| compound | space group | case | method | result |
|---|---|---|---|---|
| HfNi2Si2 | I4/mmm | - | MACE-MPA-0 (machine-learned potential) | lowest zone-centre optic mode frequency (negative when imaginary) 102.7 cm⁻¹ |
| LiAgPtSn | F-43m | - | PET-OMAD-S (machine-learned potential) | lowest zone-centre optic mode frequency (negative when imaginary) 126.9 cm⁻¹ |
| RbLiZnS2 | C2/c | +3% biaxial strain in the (100) plane | r2SCAN | lowest zone-centre optic mode frequency (negative when imaginary) 39.44 cm⁻¹; average high-frequency dielectric constant 3.998; long-wavelength index of refraction (isotropic average) 2.000 |
| Ge<sub>7</sub>Si<sub>3</sub> | R3m | - | PET-OMAD-S (machine-learned potential) | lowest zone-centre optic mode frequency (negative when imaginary) 48.84 cm⁻¹ |